## monoclinic Cd3Zn2Se4Te (Cm, #8)
DFT (PBEsol) results
average volume per atom: 26.8 A^3/atom

## rhombohedral NaAgYInI6 (R3, #146), -1% biaxial strain parallel to (0001)
DFT (PBEsol) results
E_strain: 0.441 meV/atom
mean in-plane normal stress in the tension-positive convention: -0.186 GPa

## monoclinic Y4GaN5 (C2/m, #12)
PET-OMat-S (machine-learned potential) results
B_0: 153 GPa

## NaAgF6 (R-3), +2% uniaxial strain along [1-100], other dimensions held
evGW@r²SCAN results
computed band gap: 6.84 eV